DFT results

## Z phase (CrNTa)
r2SCAN results
density of states within about 0.2 eV of the Fermi level: 0.337 states/eV per atom

## BiIn2PdSn [P3m1]
optB88-vdW results
bulk modulus: 46 GPa